[ωB97M-V/SMD//B3LYP-D4 with no outer waters] aqueous [CaF(OH)(H2O)6], distorted square antiprismatic, singlet: intrinsic atomic orbital charge on Ca = 1.78 e, intrinsic atomic orbital charge on the F ligand = -0.84 e, mean intrinsic atomic orbital charge per water ligand = -0.03 e, intrinsic atomic orbital charge on the hydroxide ligand = -0.73 e, intrinsic atomic orbital charge on the most positive H = 0.424 e
[ωB97M-V/SMD//B3LYP-D4 with no outer waters] aqueous-phase [Ca(HO2)(OH)(H2O)5], distorted pentagonal bipyramidal, singlet, ligand bound by 1 OH, protonated at coordinated O; ligand, in any protonation state: peroxide: intrinsic atomic orbital charge on Ca = 1.76 e, intrinsic atomic orbital charge on the HO2 ligand = -0.73 e, mean intrinsic atomic orbital charge per water ligand = -0.02 e, intrinsic atomic orbital charge on the hydroxide ligand = -0.94 e, intrinsic atomic orbital charge on the most positive H = 0.425 e